Simulation summary

Compound, Space group, Case, Functional, Remark, Average electron effective mass [mₑ]
InAl3P4, Amm2, -, GLLB-SC, -, 0.35
InO, Immm, -, r2SCAN-L, -, 0.13
Ba2In2O5, C2/m, -, vdW-DF2, -, 0.31
SnHgZn2S4, I-42m, "-3% biaxial strain in the (001) plane, other dimensions held", WC, -, 0.49
ordered Hf0.25Zr0.75O2, C222, -, LAK, -, 0.67
CO2, Pbcn, at 0.5 GPa, r²SCAN, -, 0.71
BaBe2ZnB2O6F2, P-3, at 8 GPa, HSE06, -, 0.62
GaAl4P4As, R3m, +3.6% shear strain between [0001] and [11-20], HSE06, -, 0.33
BaSrHfS4, Cmmm, +1% equibiaxial strain in (001), r²SCAN, doubtful, 0.27
SrAlGeH, P3m1, -, PBEsol, -, 0.22
Ga5Al3TeSe7, P3m1, -, rev-vdW-DF2, -, 0.13
CaIn2SiO6, Cc, -3.6% equibiaxial strain in (001), r²SCAN, -, 0.36
In3Ga2P4As, I-4m2, at 1.5 GPa, PBEsol, -, 0.06
GeAl2S4, C2/m, -, vdW-DF-cx, -, 0.22
Ba3SnO5, P-43m, -, OFR2, -, 0.44
scheelite-type ZrSiO4, -, "+1.5% biaxial strain parallel to (110), zero out-of-plane strain", HSE06, doubtful, 3.74